Calculations on WMoSe4 (P-6m2) (+1.6% biaxial strain in the (0001) plane) with TASK yield a m$_{h}$* (harmonic average over directions) of 0.709 m_e.
Calculations on α-boron (+2.4% [1$\bar{1}$00]/[0001] shear strain) with DFT (PBE) yield a m$_{h}$* (harmonic average over directions) of 0.282 m_e. Measurements on unstrained B (β-rhombohedral, R-3m) find a hole mass of 1.8 m_e.
With PW91+SOC, we obtain for a 2D sheet of LaYGeI$_{2}$ (in-plane ε$_{xx}$ = ε$_{yy}$ = +0.75%) a m$_{h}$* (harmonic average over directions) of 0.446 m_e.
Calculations on PbGe$_{4}$Se$_{3}$Te$_{2}$ (R3m) ((0001) biaxial strain, ε$_{∥}$ = +2.4%, ε$_{⊥}$ = 0) with DFT (PBEsol) yield a m$_{h}$* (harmonic average over directions) of 0.161 m_e, a strain energy per atom of 10.18 meV atom⁻¹ and an avg. in-plane stress (+ = tension) of 2.708 GPa.
With DFT (PBEsol), we obtain for Pb2SSe (C2/m) (+3% biaxial strain in the (001) plane, other dimensions held) (remark: doubtful: the gap is so narrow that the bands may be inverted) a m$_{h}$* (harmonic average over directions) of 0.133 m_e.
With rSCAN, we obtain for ordered Ga$_{0.5}$Al$_{0.5}$P$_{0.75}$As$_{0.25}$ (Pm) (+3.6% (100) biaxial strain) a m$_{h}$* (harmonic average over directions) of 0.255 m_e, a strain energy per atom of 31.30 meV atom⁻¹ and an avg. in-plane stress (+ = tension) of 6.287 GPa.
With DFT (PBE), we obtain for Ag5Cl3I2 (Immm) a m$_{h}$* (harmonic average over directions) of 0.762 m_e.
With DFT (PBEsol), we obtain for titanium dioxide (TiO$_{2}$) (P6$_{4}$22) ((0001) biaxial strain, ε$_{∥}$ = -3%, ε$_{⊥}$ = 0) (remark: doubtful) a m$_{h}$* (harmonic average over directions) of 1.938 m_e. Measurements on unstrained TiO2 (anatase, I41/amd) find a hole mass of 0.8 m_e (298 K).
Calculations on KYHf$_{2}$O$_{6}$ (Amm2) (lattice parameters set to KLaHf$_{2}$O$_{6}$ values) with DFT (PBEsol) yield a m$_{h}$* (harmonic average over directions) of 1.611 m_e.
Calculations on Cd3Be3S5Se (P3m1) with r2SCAN meta-GGA yield a m$_{h}$* (harmonic average over directions) of 0.616 m_e.
Calculations on rubidium chloride (RbCl) (Pm$\bar{3}$m) (+1% (110) biaxial strain) with GLLB-SC (remark: doubtful) yield a m$_{h}$* (harmonic average over directions) of 1.782 m_e.
With optB86b-vdW, we obtain for TaNb2PO10 (Pm) a m$_{h}$* (harmonic average over directions) of 1.938 m_e.
Calculations on a 2D sheet of HfZrSeS$_{3}$O$_{2}$ (in-plane ε$_{xx}$ = ε$_{yy}$ = -2%) with DFT-LDA yield a m$_{h}$* (harmonic average over directions) of 0.299 m_e, a strain energy per atom of 7.922 meV atom⁻¹ and an average in-plane stress (tensile positive) of -2.983 N/m.
With DFT (PBEsol), we obtain for Li$_{2}$TaVO$_{6}$ (R3) a m$_{h}$* (harmonic average over directions) of 1.811 m_e.
Calculations on Lu$_{2}$ScAlO$_{6}$ (P4/mmm) with DFT (PBEsol) (remark: doubtful) yield a m$_{h}$* (harmonic average over directions) of 0.663 m_e.
Calculations on magnesium oxide (MgO) (P4$_{2}$/mnm) (ε_[001] = -2%, uniaxial) with DFT (PBEsol) yield a m$_{h}$* (harmonic average over directions) of 1.978 m_e, a strain energy per atom of 2.010 meV atom⁻¹ and a uniaxial stress (+ tensile, − compressive) of -2.603 GPa.
Calculations on calcium peroxide (CaO$_{2}$) (I4/mmm) with GLLB-SC yield a m$_{h}$* (harmonic average over directions) of 2.661 m_e.
With DFT (PBEsol), we obtain for In2AlGaO6 (R-3) (at 15 GPa) a m$_{h}$* (harmonic average over directions) of 1.425 m_e.
With PBE+D3, we obtain for BaCaLuAsO6 (P42/mmc) (remark: doubtful) a m$_{h}$* (harmonic average over directions) of 1.502 m_e.
With DFT (PBE), we obtain for ordered Ba$_{0.5}$Sr$_{0.5}$TiO$_{3}$ (P4/mmm) (ε_[001] = +0.5%, uniaxial) (remark: doubtful) a m$_{h}$* (harmonic average over directions) of 1.225 m_e.
With DFT-LDA, we obtain for InScZnO$_{4}$ (R3m) (ε_[11$\bar{2}$0] = +2%, uniaxial) a m$_{h}$* (harmonic average over directions) of 1.972 m_e, a strain energy per atom of 2.111 meV atom⁻¹ and a uniaxial stress (+ tensile, − compressive) of 2.853 GPa.
Calculations on potassium tungstate (K$_{2}$WO$_{4}$) (C2/m) (under 9 GPa) with DFT (PBE) (remark: doubtful) yield a m$_{h}$* (harmonic average over directions) of 5.763 m_e.
Calculations on ordered Pb$_{4}$CdS$_{2.5}$Te$_{2.5}$ (Cm) ([100] axis strained by +2%, remaining dimensions unchanged) with DFT (PBE) (remark: doubtful) yield a m$_{h}$* (harmonic average over directions) of 0.727 m_e.
With DFT (PBEsol), we obtain for HfSn$_{3}$O$_{8}$ (P2) a m$_{h}$* (harmonic average over directions) of 2.422 m_e.
Calculations on Cd$_{3}$S$_{2}$Se (P3m1) (+0.75% (0001) biaxial strain) with DFT (PBE) yield a m$_{h}$* (harmonic average over directions) of 0.315 m_e, a strain energy per atom of 0.694 meV atom⁻¹ and an avg. in-plane stress (+ = tension) of 0.642 GPa.
Calculations on yttrium niobate (YNbO$_{4}$) (P$\bar{4}$m2) with RPBE (remark: doubtful) yield a m$_{h}$* (harmonic average over directions) of 1.355 m_e.
With DFT (PBEsol), we obtain for NaBaTiNbO6 (F-43m) (remark: doubtful) a m$_{h}$* (harmonic average over directions) of 1.417 m_e.
Calculations on BaCaMgTeO$_{6}$ (F$\bar{4}$3m) with PBE+D3(BJ) yield a m$_{h}$* (harmonic average over directions) of 1.120 m_e.
Calculations on a sheet of BiSbSeTe2 with DFT (PBEsol) yield a m$_{h}$* (harmonic average over directions) of 0.276 m_e.
With DFT (PBE), we obtain for Sr$_{2}$HfSnO$_{6}$ (P4/m) (ε_[100] = -0.8%, uniaxial) a m$_{h}$* (harmonic average over directions) of 1.186 m_e, a strain energy per atom of 0.601 meV atom⁻¹ and a uniaxial stress (+ tensile, − compressive) of -1.601 GPa.
With DFT (PBEsol), we obtain for Mg$_{5}$ZnSSe$_{5}$ (Pm) a m$_{h}$* (harmonic average over directions) of 0.480 m_e.
With revTPSS, we obtain for Zn4SnSiO8 (F-43m) (+3.6% shear strain between [110] and [001]) (remark: doubtful) a m$_{h}$* (harmonic average over directions) of 2.300 m_e.